monolayer boron phosphide on a polar monolayer of CuInP2Se6, 2×2 on 1×1 cells, the polar layer strained to fit / r²SCAN+rVV10 (remark: not checked against measurements) / biaxial strain ε applied to the CuInP₂Se₆ layer: -0.28 % / unsigned potential step across a free-standing CuInP₂Se₆ layer on this lattice: 0.375 V / biaxial strain of the boron phosphide layer: 0.00 %